Calculated properties

Formula  Space group  System  Functional  Remark  Result  experiment
La₂HgO₂S₂  C2/m  -  DFT (r2SCAN)  -  formation energy -2.6 eV per atom  -
calcite-type indium(III) borate  -  ion: Li, by: interstitial, directions: 1  HSE06 (on a learned potential's structures, which DFT didn't relax again where its forces were small, with any size correction from that potential's own relaxations, and in HSE06's lattice)  -  migration barrier for interstitial Li along the easiest path, by HSE06 0.98 eV  -
YInSe₃ (yttrium indium selenide)  R3m  (101̄7) slab  r2SCAN+D4  -  surface energy 0.6 J/m²  -
CdZn2S3  Cc  -  DFT (r2SCAN)  -  density 4.40 g/cm³; energy above competing phases 10 meV/atom; cohesive energy 3.06 eV/atom  -
intermetallic Mg₃TiNi₂ (111)  Fd3̄m  -  DFT (r2SCAN)  -  adsorption energy of whole CH4 in r2SCAN -0.21 eV  -
Na₂TeO₄ (sodium tellurate(VI))  Pbcn  -  hybrid DFT (HSE06)  -  calculated least direct gap 4.00 eV; calculated band gap with spin-orbit coupling 4.01 eV; density 4.32 g/cm³; energy above competing phases 11 meV/atom  density 4.28 g/cm³ (orthorhombic, measured density)
Zr₃AlC (zirconium aluminum carbide)  Cmcm  dilute limit of Si doping  DFT (r2SCAN)  -  heat of solution of Si -2.09 eV; heat of solution of Si at saturation 0.34 eV; change of volume by one atom of Si -4.5 Å³  -
FeB-type EuCu  -  -  DFT (r2SCAN)  -  density 7.22 g/cm³; energy above competing phases -15 meV/atom; cohesive energy 3.16 eV/atom; states at Fermi level 0.63 per eV per atom  -
MgAl₂Se₄ (magnesium aluminum selenide)  I4̄  -  r2SCAN+rVV10  -  net magnetic moment 0.0 μB per atom  -
HfSn9O20  C2/m  -  hybrid DFT (HSE06)  -  calculated band gap 3.2 eV  -
Ba6YCr(BO3)6  R-3  -  hybrid DFT (HSE06)  the magnetic order is undecided  largest atomic moment 2.48 μB; magnetisation 0.08 T; lead of parallel spins over the best other order 0.0 meV per magnetic atom  -
β-Ta₃Ge  -  -  DFT (r2SCAN)  -  formation energy -0.3 eV per atom  -